{"formula": "Ni2Ga2Si", "sg": "P-3m1", "xc": "r²SCAN", "volume per atom [Å³/atom]": 13.0}
{"formula": "C9H12ClN3O3Zn", "sg": "No. 2", "xc": "r2SCAN+rVV10 shifted to the HSE06 gap", "n(0)": 1.79, "ε_inf": 3.19, "RI at 589 nm": 1.87, "birefringence Δn at long wavelengths": 0.488, "birefringence at a wavelength of 589 nm": 0.618, "Abbe number": 11}
{"formula": "C26H28O4", "sg": "No. 2", "xc": "r2SCAN+rVV10", "energy above hull (E_hull) [meV per atom]": 219, "crystal binding energy relative to isolated atoms [eV per atom]": 4.89, "density [g/cc]": 1.31}
{"formula": "La6MgGa", "sg": "I4/mmm", "xc": "r²SCAN", "closest La–Ga contact distance [Å]": 3.33, "closest La–Mg contact distance [Å]": 3.33, "nearest-neighbour La–La distance [Å]": 3.75}